DFT results

DFT-r2SCAN run on HfNF (space group R-3m), (0001) surface plane finished: ionization energy = 6.26 eV